First-principles data

At the r2SCAN+rVV10 level, a slab model of the antipolar orthorhombic Pbca ZrO₂ (100) surface (free-standing, 5 cation layers) (Miller indices referred to a 10.1 × 5.3 × 5.1 Å cell, clean surface) (remark: this method missed its lab check; it may have no barrier to the lower form; only metastable) shows a relative change in interlayer spacing from the bulk value for cation layers 1 and 2 (layer 1 at the face with the higher vacuum level) of -1.8 %, a relative change in interlayer spacing from the bulk value for cation layers 2 and 3 (layer 1 at the face with the higher vacuum level) of 0.2 %, a relative change in interlayer spacing from the bulk value for cation layers 3 and 4 (layer 1 at the face with the higher vacuum level) of 8.9 % and a relative change in interlayer spacing from the bulk value for cation layers 4 and 5 (layer 1 at the face with the higher vacuum level) of -2.1 %.

According to r2SCAN+rVV10, a free-standing (011) film of 8 cation layers cut from non-polar orthorhombic (Pbcn) HfO2 (indexed on a 4.9 × 5.7 × 5.2 Å cell, bare) (remark: this method missed its lab check) has a bulk-referenced out-of-plane strain between cation planes 1 and 2 (labeled from the surface, two-face average) of -19.8 %, a bulk-referenced out-of-plane strain between cation planes 2 and 3 (labeled from the surface, two-face average) of 2.2 %, a bulk-referenced out-of-plane strain between cation planes 3 and 4 (labeled from the surface, two-face average) of 3.4 % and a bulk-referenced out-of-plane strain between cation planes 4 and 5 (labeled from the surface, two-face average) of -4.1 %.

At the r2SCAN+rVV10 level, a free-standing (010) film of 6 cation layers cut from monoclinic (P21/c) Hf0.5Zr0.5O2 (Hf and Zr in alternate planes, with 1 × (O replaced by 2 F) on each face per 27 Å² cell) (remark: not checked against measurements) shows a relative change in interlayer spacing from the bulk value for cation layers 1 and 2 (layer 1 at the face with the higher vacuum level) of -0.1 %, a relative change in interlayer spacing from the bulk value for cation layers 2 and 3 (layer 1 at the face with the higher vacuum level) of 0.4 %, a relative change in interlayer spacing from the bulk value for cation layers 3 and 4 (layer 1 at the face with the higher vacuum level) of -0.1 %, a relative change in interlayer spacing from the bulk value for cation layers 4 and 5 (layer 1 at the face with the higher vacuum level) of 0.1 % and a relative change in interlayer spacing from the bulk value for cation layers 5 and 6 (layer 1 at the face with the higher vacuum level) of 0.0 %.